rigid-ion Morse (force field) gives tetragonal CaTiO3 (I4/mcm) (+2.25% shear strain between [100] and [001]) an energy relative to the unstrained cell of -0.977 meV/atom and a shear stress of 2.723 GPa.